First-principles data

1. amorphous SiO2 surface with 1.4 free OH/nm², etch step (*O)SiF3 + HF(g) → *OH + SiF4(g) (HF breaking the last Si-O back bond; once the site has reacted with 2 HF), at the Si atom initially coordinated to three F at 1.56, 1.57 and 1.58 Å and one O at 1.59 Å, breaking the 1.59 Å bond, 1.45 nm² supercell: transition-state theory on rev-vdW-DF2//r²SCAN+rVV10 (remark: r2SCAN+rVV10 missed its lab check on barriers; one patch of a glass that a learned potential made; one site of one small amorphous model; the surface is metastable, as it has a lower form) log10(r/s⁻¹) for barrier crossing per vacant site from the gas at 1 Torr and 25 °C -7.1, log10(r/s⁻¹) for barrier crossing per vacant site from the gas at 1 Torr and 250 °C -3.0, log10(r/s⁻¹) for barrier crossing per vacant site from the gas at 1 Torr and 600 °C -0.8, decadic logarithm of the barrier-crossing rate constant in s⁻¹ from the adsorbed state at 25 °C -3.1, decadic logarithm of the barrier-crossing rate constant in s⁻¹ from the adsorbed state at 250 °C 3.9, decadic logarithm of the barrier-crossing rate constant in s⁻¹ from the adsorbed state at 600 °C 7.6
2. otherwise H-terminated Si(001)-(2×1) with rebonded SB steps, reaction Si2H6(g) → SiH3* + SiH3* (dissociative adsorption) at the two atoms of the upper terrace's last dimer (bare Si and bare Si), periodic surface cell, 4.73 nm²: transition-state theory on HSE06-D3(BJ)//r²SCAN+rVV10 with a ωB97M-V cluster correction (remark: r2SCAN+rVV10 missed its lab check on barriers) log10(rate/s⁻¹) per free site from the gas at 1 Torr, 400 °C -0.4, log10(rate/s⁻¹) per free site from the gas at 1 Torr, 600 °C 0.1, log10(rate/s⁻¹) per free site from the gas at 1 Torr, 800 °C 0.5, log10(rate/s⁻¹) per free site from the gas at 1 Torr, 1000 °C 0.7, log k (base 10, s⁻¹) referenced to the adsorbed state, T = 400 °C 7.6, log k (base 10, s⁻¹) referenced to the adsorbed state, T = 600 °C 8.7
3. (0001) surface of β-Si3N4 covered by 6.0 NH2 and 6.0 NH per nm², reaction N-SiCl3* + NH3 → N-SiCl2(NH2)* + HCl (co-reactant's ligand exchange; following N-H* + SiCl4 → N-SiCl3* + HCl; the grafted Si is bonded to one NH of the surface), periodic surface cell, 1.50 nm²: transition-state theory on rev-vdW-DF2//r²SCAN+rVV10 (remark: r2SCAN+rVV10 missed its lab check on barriers; the products lie above the transition state) log10(rate/s⁻¹) per free site from the gas at 1 Torr, 100 °C -1.2, log10(rate/s⁻¹) per free site from the gas at 1 Torr, 200 °C -0.7, log10(rate/s⁻¹) per free site from the gas at 1 Torr, 300 °C -0.3, log10(rate/s⁻¹) per free site from the gas at 1 Torr, 400 °C -0.1
4. silicon (001) with a three-layer germanium overlayer and a clean (2×1) surface, reaction Si2H6(g) → Si2H5* + H* (dissociative adsorption) at the two atoms of one dimer (bare Ge and bare Ge), periodic surface cell, 2.36 nm²: transition-state theory on RPBE//r²SCAN+rVV10 (remark: r2SCAN+rVV10 missed its lab check on barriers) log10(rate/s⁻¹) per free site from the gas at 1 Torr, 400 °C -5.0, log10(rate/s⁻¹) per free site from the gas at 1 Torr, 600 °C -3.5, log10(rate/s⁻¹) per free site from the gas at 1 Torr, 800 °C -2.4, log10(rate/s⁻¹) per free site from the gas at 1 Torr, 1000 °C -1.7
5. 2×1-reconstructed Ge(001), otherwise H-terminated, reaction SiHCl3(g) → SiCl3* + H* (dissociative adsorption) at the two atoms of one dimer (bare Ge and bare Ge), periodic surface cell, 2.56 nm²: transition-state theory on HSE06-D3(BJ)//r²SCAN+rVV10 (remark: r2SCAN+rVV10 missed its lab check on barriers) log10(rate/s⁻¹) per free site from the gas at 1 Torr, 300 °C 0.6, log10(rate/s⁻¹) per free site from the gas at 1 Torr, 400 °C 0.7, log10(rate/s⁻¹) per free site from the gas at 1 Torr, 500 °C 0.8, log k (base 10, s⁻¹) referenced to the adsorbed state, T = 300 °C 7.1, log k (base 10, s⁻¹) referenced to the adsorbed state, T = 400 °C 7.8, log k (base 10, s⁻¹) referenced to the adsorbed state, T = 500 °C 8.3